{"compound": "reaction Ti(N(CH3)2)* → Ti* + N(CH3)2* on Si/Ti-terminated C54-TiSi2(131) (axes a < b < c)", "method": "harmonic transition-state theory on rev-vdW-DF2", "remark": "this method missed its lab check on barriers", "decadic logarithm of the forward rate coefficient in s⁻¹ at 200 °C": 0.5, "decadic logarithm of the forward rate coefficient in s⁻¹ at 300 °C": 2.7, "decadic logarithm of the forward rate coefficient in s⁻¹ at 400 °C": 4.2, "log10 of the reverse rate coefficient in s⁻¹ per surface site at 300 °C, for unit coverages of the reacting species": 7.5}
{"compound": "reaction CH2CN* → CH2* + CN* on Si-terminated IrSi(011) (axes b < a < c)", "method": "harmonic transition-state theory on rev-vdW-DF2", "remark": "this method missed its lab check on barriers; the barrier may be far too high, as the path may not begin at the reactant's lowest pose", "decadic logarithm of the forward rate coefficient in s⁻¹ at 200 °C": -2.2, "decadic logarithm of the forward rate coefficient in s⁻¹ at 300 °C": 0.3, "decadic logarithm of the forward rate coefficient in s⁻¹ at 400 °C": 2.2, "log10 of the reverse rate coefficient in s⁻¹ per surface site at 300 °C, for unit coverages of the reacting species": 5.0}
{"compound": "surface reaction SiHOC(CH3)(CHC(CH3)(O))_ads → acac_ads + SiH_ads on Ru(0001)", "system": "acac: acetylacetonate", "method": "harmonic transition-state theory on rev-vdW-DF2", "remark": "this method missed its lab check on barriers", "decadic logarithm of the forward rate coefficient in s⁻¹ at 200 °C": 8.8, "decadic logarithm of the forward rate coefficient in s⁻¹ at 300 °C": 9.6, "decadic logarithm of the forward rate coefficient in s⁻¹ at 400 °C": 10.2, "log10 of the reverse rate coefficient in s⁻¹ per surface site at 300 °C, for unit coverages of the reacting species": 9.1}
{"compound": "reaction Ta((CH3)3CNH)(NH)* → Ta((CH3)3CNH2)N* on N-terminated ε-TaN(10-11)", "method": "harmonic transition-state theory on RPBE//rev-vdW-DF2", "decadic logarithm of the forward rate coefficient in s⁻¹ at 200 °C": -2.2, "decadic logarithm of the forward rate coefficient in s⁻¹ at 300 °C": 0.5, "decadic logarithm of the forward rate coefficient in s⁻¹ at 400 °C": 2.3, "log10 kb(300 °C) in s⁻¹, backward reaction": 2.9}
{"compound": "dissociation of adsorbed RhH(PF3) into adsorbed Rh(PF3) and an adsorbed H atom on Si-terminated MnP-type RhSi(011) (axes b < a < c)", "method": "harmonic transition-state theory on r2SCAN+rVV10//rev-vdW-DF2", "remark": "the same calculation in rev-vdW-DF2 missed its lab check on barriers", "decadic logarithm of the forward rate coefficient in s⁻¹ at 200 °C": 4.9, "decadic logarithm of the forward rate coefficient in s⁻¹ at 300 °C": 6.3, "decadic logarithm of the forward rate coefficient in s⁻¹ at 400 °C": 7.4, "log10 of the reverse rate coefficient in s⁻¹ per surface site at 300 °C, for unit coverages of the reacting species": 8.2}
{"compound": "the reaction W((CH3)3CN)(N(CH3)2)* → W((CH3)3CN)* + N(CH3)2* on W(110)", "method": "harmonic transition-state theory on optB88-vdW//rev-vdW-DF2", "remark": "the same calculation in rev-vdW-DF2 missed its lab check on barriers", "decadic logarithm of the forward rate coefficient in s⁻¹ at 200 °C": 0.1, "decadic logarithm of the forward rate coefficient in s⁻¹ at 300 °C": 2.4, "decadic logarithm of the forward rate coefficient in s⁻¹ at 400 °C": 4.0}
{"compound": "decomposition of surface-bound NH2N to surface-bound NH2 and nitrogen adatom on Mo(111)", "method": "harmonic transition-state theory on rev-vdW-DF2", "remark": "this method missed its lab check on barriers", "decadic logarithm of the forward rate coefficient in s⁻¹ at 200 °C": 10.7, "decadic logarithm of the forward rate coefficient in s⁻¹ at 300 °C": 11.2, "decadic logarithm of the forward rate coefficient in s⁻¹ at 400 °C": 11.5}
{"compound": "the reaction Al(N(CH3)3)* → Al* + N(CH3)3* on Cu(111)", "method": "harmonic transition-state theory on rev-vdW-DF2", "remark": "this method missed its lab check on barriers", "decadic logarithm of the forward rate coefficient in s⁻¹ at 200 °C": 5.4, "decadic logarithm of the forward rate coefficient in s⁻¹ at 300 °C": 6.8, "decadic logarithm of the forward rate coefficient in s⁻¹ at 400 °C": 7.8, "log10 of the reverse rate coefficient in s⁻¹ per surface site at 300 °C, for unit coverages of the reacting species": 10.0}
{"compound": "the reaction CpH* → (Cp)* + H* on Si-terminated NbSi2(10-12)", "method": "harmonic transition-state theory on optB88-vdW//rev-vdW-DF2", "remark": "the same calculation in rev-vdW-DF2 missed its lab check on barriers; the surface itself rearranges", "decadic logarithm of the forward rate coefficient in s⁻¹ at 200 °C": 4.3, "decadic logarithm of the forward rate coefficient in s⁻¹ at 300 °C": 6.0, "decadic logarithm of the forward rate coefficient in s⁻¹ at 400 °C": 7.2, "log10 of the reverse rate coefficient in s⁻¹ per surface site at 300 °C, for unit coverages of the reacting species": 4.4, "log10 of the reaction probability per gas-surface collision at 300 °C": -1.1}
{"compound": "loss of one I atom from adsorbed SiF3I to the surface, forming SiF3* and I*, on Si-terminated CoSi2(111)", "method": "harmonic transition-state theory on r2SCAN+rVV10//rev-vdW-DF2", "remark": "the same calculation in rev-vdW-DF2 missed its lab check on barriers", "decadic logarithm of the forward rate coefficient in s⁻¹ at 200 °C": 8.8, "decadic logarithm of the forward rate coefficient in s⁻¹ at 300 °C": 9.5, "decadic logarithm of the forward rate coefficient in s⁻¹ at 400 °C": 9.9, "log10 of the reverse rate coefficient in s⁻¹ per surface site at 300 °C, for unit coverages of the reacting species": -4.4, "log10 of the reaction probability per gas-surface collision at 300 °C": -4.0}
{"compound": "the reaction ScCp2* + AlH(CH3)2Cl* → ScHCp2* + Al(CH3)2Cl* on Al/Sc-terminated Al3Sc(111)", "method": "harmonic transition-state theory on r2SCAN+rVV10//rev-vdW-DF2", "remark": "the same calculation in rev-vdW-DF2 missed its lab check on barriers; the saddle is only one stage's, and another may be higher; DFT didn't follow the whole path", "log10 of the site-normalized forward rate constant in s⁻¹ at unit coverages, 200 °C": 2.1, "log10 of the site-normalized forward rate constant in s⁻¹ at unit coverages, 300 °C": 3.7, "log10 of the site-normalized forward rate constant in s⁻¹ at unit coverages, 400 °C": 4.9, "log10 of the reverse rate coefficient in s⁻¹ per surface site at 300 °C, for unit coverages of the reacting species": 2.1}
{"compound": "the reaction Al(N(CH3)2)F* → Al(N(CH3)2)* + F* on Al-terminated Al3Ta(110)", "method": "harmonic transition-state theory on RPBE//rev-vdW-DF2", "decadic logarithm of the forward rate coefficient in s⁻¹ at 200 °C": 3.0, "decadic logarithm of the forward rate coefficient in s⁻¹ at 300 °C": 4.6, "decadic logarithm of the forward rate coefficient in s⁻¹ at 400 °C": 5.8, "log10 of the reverse rate coefficient in s⁻¹ per surface site at 300 °C, for unit coverages of the reacting species": 12.3}
{"compound": "the reaction NO* → N* + O* on Ni-terminated δ-Ni2Si(100) (axes b < a < c)", "method": "harmonic transition-state theory on r2SCAN+rVV10//rev-vdW-DF2", "remark": "the same calculation in rev-vdW-DF2 missed its lab check on barriers", "decadic logarithm of the forward rate coefficient in s⁻¹ at 200 °C": 2.2, "decadic logarithm of the forward rate coefficient in s⁻¹ at 300 °C": 3.9, "decadic logarithm of the forward rate coefficient in s⁻¹ at 400 °C": 5.1, "log10 of the reverse rate coefficient in s⁻¹ per surface site at 300 °C, for unit coverages of the reacting species": -10.0}
{"compound": "loss of one Cl atom from adsorbed SiClI3 to the surface, forming SiI3* and Cl*, on Si-terminated Mo3Si(110)", "method": "harmonic transition-state theory on rev-vdW-DF2", "remark": "this method missed its lab check on barriers; only an estimate, as no saddle converged; further bonds break past the saddle", "decadic logarithm of the forward rate coefficient in s⁻¹ at 200 °C": 7.4, "decadic logarithm of the forward rate coefficient in s⁻¹ at 300 °C": 8.4, "decadic logarithm of the forward rate coefficient in s⁻¹ at 400 °C": 9.2, "log10 of the reverse rate coefficient in s⁻¹ per surface site at 300 °C, for unit coverages of the reacting species": 6.2, "log10 of the reaction probability per gas-surface collision at 300 °C": 0.0}
{"compound": "SiCl2N(CH3)2(ads) → SiClN(CH3)2(ads) + Cl(ads) on CoSi(100) with mixed Co/Si termination", "method": "harmonic transition-state theory on rev-vdW-DF2", "remark": "this method missed its lab check on barriers", "decadic logarithm of the forward rate coefficient in s⁻¹ at 200 °C": 6.5, "decadic logarithm of the forward rate coefficient in s⁻¹ at 300 °C": 7.7, "decadic logarithm of the forward rate coefficient in s⁻¹ at 400 °C": 8.4, "log10 of the reverse rate coefficient in s⁻¹ per surface site at 300 °C, for unit coverages of the reacting species": 9.4}
{"compound": "Ti(CH3)(NH)Cl3* → Ti(NH)Cl3* + CH3* on N/Ti-terminated TiN(100)", "method": "harmonic transition-state theory on optB88-vdW//rev-vdW-DF2", "remark": "the same calculation in rev-vdW-DF2 missed its lab check on barriers", "decadic logarithm of the forward rate coefficient in s⁻¹ at 200 °C": 1.9, "decadic logarithm of the forward rate coefficient in s⁻¹ at 300 °C": 3.7, "decadic logarithm of the forward rate coefficient in s⁻¹ at 400 °C": 4.9, "log10 of the reverse rate coefficient in s⁻¹ per surface site at 300 °C, for unit coverages of the reacting species": -0.9}
{"compound": "reaction Rh(cod)* + O* → Rh* + cyclo[CH(O)CH2CH2CHCHCH2CH2CH]* on Rh(211)", "system": "cod: 1,5-cyclooctadiene", "method": "harmonic transition-state theory on rev-vdW-DF2", "remark": "this method missed its lab check on barriers; the saddle has no imaginary mode on a rigid slab; the saddle is only one stage's, and another may be higher; DFT didn't follow the whole path", "log10 of the site-normalized forward rate constant in s⁻¹ at unit coverages, 200 °C": -17.2, "log10 of the site-normalized forward rate constant in s⁻¹ at unit coverages, 300 °C": -12.2, "log10 of the site-normalized forward rate constant in s⁻¹ at unit coverages, 400 °C": -8.8, "log10 of the reverse rate coefficient in s⁻¹ per surface site at 300 °C, for unit coverages of the reacting species": -3.0}
{"compound": "conversion of adsorbed CH3C(O)O and adsorbed oxygen into adsorbed CH2C(O)O and adsorbed OH on Ir(111)", "method": "harmonic transition-state theory on RPBE//rev-vdW-DF2", "log10 of the site-normalized forward rate constant in s⁻¹ at unit coverages, 200 °C": -7.9, "log10 of the site-normalized forward rate constant in s⁻¹ at unit coverages, 300 °C": -4.4, "log10 of the site-normalized forward rate constant in s⁻¹ at unit coverages, 400 °C": -1.9, "log10 of the reverse rate coefficient in s⁻¹ per surface site at 300 °C, for unit coverages of the reacting species": 5.3}
{"compound": "AlCl* and N(CH3)2* formation from Al(N(CH3)2)Cl* on the RhAl(110) surface terminated by aluminum and rhodium", "method": "harmonic transition-state theory on optB88-vdW//rev-vdW-DF2", "remark": "the same calculation in rev-vdW-DF2 missed its lab check on barriers", "decadic logarithm of the forward rate coefficient in s⁻¹ at 200 °C": 4.7, "decadic logarithm of the forward rate coefficient in s⁻¹ at 300 °C": 6.1, "decadic logarithm of the forward rate coefficient in s⁻¹ at 400 °C": 7.1, "log10 of the reverse rate coefficient in s⁻¹ per surface site at 300 °C, for unit coverages of the reacting species": 10.8}
{"compound": "CH3CH(CH2)NC(CH3)NCH(CH3)CH3* → CH3CH(CH3)NC(CH3)N* + CH3CHCH2* on Al/Ni-terminated NiAl(110)", "method": "harmonic transition-state theory on r2SCAN+rVV10//rev-vdW-DF2", "remark": "the same calculation in rev-vdW-DF2 missed its lab check on barriers", "decadic logarithm of the forward rate coefficient in s⁻¹ at 200 °C": 5.4, "decadic logarithm of the forward rate coefficient in s⁻¹ at 300 °C": 6.8, "decadic logarithm of the forward rate coefficient in s⁻¹ at 400 °C": 7.8, "log10 of the reverse rate coefficient in s⁻¹ per surface site at 300 °C, for unit coverages of the reacting species": 2.1}
{"compound": "the reaction Al(dmap)I* → Al(dmap)* + I* on Al-terminated θ-CuAl2(001)", "system": "dmap: 1-dimethylamino-2-propoxide", "method": "harmonic transition-state theory on r2SCAN+rVV10//rev-vdW-DF2", "remark": "the same calculation in rev-vdW-DF2 missed its lab check on barriers", "decadic logarithm of the forward rate coefficient in s⁻¹ at 200 °C": 8.4, "decadic logarithm of the forward rate coefficient in s⁻¹ at 300 °C": 9.1, "decadic logarithm of the forward rate coefficient in s⁻¹ at 400 °C": 9.6}
{"compound": "elementary step SiH3OCH(CH2N(CH3)2)(CH3)* → SiH3* + dmap* over Si-terminated NiSi2(111)", "system": "dmap: 1-dimethylamino-2-propoxide", "method": "harmonic transition-state theory on rev-vdW-DF2", "remark": "this method missed its lab check on barriers; it probably has a faster way to split", "decadic logarithm of the forward rate coefficient in s⁻¹ at 200 °C": 6.7, "decadic logarithm of the forward rate coefficient in s⁻¹ at 300 °C": 7.5, "decadic logarithm of the forward rate coefficient in s⁻¹ at 400 °C": 8.1, "log10 of the reverse rate coefficient in s⁻¹ per surface site at 300 °C, for unit coverages of the reacting species": -1.1, "log10 of the reaction probability per gas-surface collision at 300 °C": -3.4}
{"compound": "reaction CO* → C* + O* on Si-terminated tetragonal WSi2(112)", "method": "harmonic transition-state theory on r2SCAN+rVV10//rev-vdW-DF2", "remark": "the same calculation in rev-vdW-DF2 missed its lab check on barriers; the surface itself rearranges", "decadic logarithm of the forward rate coefficient in s⁻¹ at 200 °C": 4.6, "decadic logarithm of the forward rate coefficient in s⁻¹ at 300 °C": 5.9, "decadic logarithm of the forward rate coefficient in s⁻¹ at 400 °C": 6.8, "log10 of the reverse rate coefficient in s⁻¹ per surface site at 300 °C, for unit coverages of the reacting species": -1.6, "log10 of the reaction probability per gas-surface collision at 300 °C": -3.4}
{"compound": "Mo(NH)(PF3)2* → MoN(PF3)2* + H* on the Mo/N-terminated β-Mo2N(001) surface", "method": "harmonic transition-state theory on optB88-vdW//rev-vdW-DF2", "remark": "the same calculation in rev-vdW-DF2 missed its lab check on barriers", "decadic logarithm of the forward rate coefficient in s⁻¹ at 200 °C": 2.9, "decadic logarithm of the forward rate coefficient in s⁻¹ at 300 °C": 4.9, "decadic logarithm of the forward rate coefficient in s⁻¹ at 400 °C": 6.3, "log10 of the reverse rate coefficient in s⁻¹ per surface site at 300 °C, for unit coverages of the reacting species": 4.8}